Simulation summary

[optB86b-vdW] SnCsI2Br perovskite (P4/mmm, no. 123) (remark: doubtful: it includes the strain energy of another functional's geometry): energy relative to the Pmmm structure = -17.58 meV/atom
[MEAM (force field)] Pd3V (P63/mmc, no. 194): lowest optical phonon at the zone centre (negative if imaginary) = 102.4 cm⁻¹
[PBEsol] Cu5NiRh4 (P3m1, no. 156), +1% (0001) biaxial strain, out-of-plane dimension fixed: theoretical band gap = 0.0 eV
[RPA@PBEsol] Ni3Pt (I4/mmm, no. 139), magnetic ordering: ferromagnetic (remark: doubtful: it includes the strain energy of another functional's geometry): formation energy = -0.1 eV/atom
[SevenNet-l3i5 (machine-learned potential)] BaCa2NP (P4/mmm): lowest optical phonon at the zone centre (negative if imaginary) = -140.3 cm⁻¹
[PBEsol+D3] Ga4BaO7 (Pmn21, no. 31) (remark: doubtful: it includes the strain energy of another functional's geometry): formation energy = -2.2 eV/atom
[MACE-MPA-0+D3(BJ) (machine-learned potential)] InGa2TeSe2 (P3m1), at 1.5 GPa: volume = 27 Å³/atom
[PBEsol] NbW2Mo8 (C2/m), -1.2% biaxial strain in the (001) plane: volume = 15 Å³/atom
[PET-OMat-S (machine-learned potential)] Pt3Pd9Hf2Sc2 (C2/m, no. 12): formation energy = -0.9 eV/atom
[PBEsol] CdGeP2 (cadmium germanium phosphide) (P-4m2, no. 115): formation energy = 0.0 eV/atom [observed: CdGeP2 (I-42d): formation enthalpy = -97.2 kJ/mol]
[SevenNet-l3i5 (machine-learned potential)] Au2TlSb (P4/mmm, no. 123): volume = 25 Å³/atom
[SevenNet-l3i5 (machine-learned potential)] Be4NaAs3 (R-3m, no. 166): lowest optical phonon at the zone centre (negative if imaginary) = 29.92 cm⁻¹
[vdW-DF-cx] Al4Cu2W3 (C2/m, no. 12): density of states within about 0.2 eV of the Fermi level = 0.608 states/eV per atom
[TPSS] Hg2Au2Pb3Sb4 (P-3m1, no. 164) (remark: doubtful: the average over energy may be far from the value at the Fermi level itself, and can even change the other way): density of states within about 0.4 eV of the Fermi level = 0.367 states/eV per atom
[PBEsol] Mn2In3 (P4/m), on the lattice of Ti2In3: magnetic moment = 1.3 μB/atom
[BEEF-vdW] In5C3N (P63mc, no. 186): formation energy = 0.8 eV/atom